formula  space group  functional  ΔHf [eV atom⁻¹]
MnHf2N  No. 63  GGA-PBEsol  -0.85
Ti3AsN  P63/mmc  GGA-PBEsol  -1.03